Calculations on Hf3Ga2 (P4/mbm, No. 127) (+3% biaxial strain in the (001) plane, other dimensions held) with mBEEF yield a DOS within ~0.2 eV of EF of 1.058 states/eV per atom, a strain energy of 32.94 meV/atom and an average in-plane normal stress (+ tensile, − compressive) of 8.326 GPa. Calculations on YRuAu (Imma, No. 74) (on the lattice of YRuIr) with DFT (PBEsol) yield a computed band-gap energy of 0.00 eV. Calculations on C14H16Cl2N2O6 (P-1) with HSE06+D3(BJ) yield a computed Eg^dir of 2.491 eV. With rev-vdW-DF2, we obtain for ZrS3 (Cmcm) an electron effective mass m* of 0.74 m₀.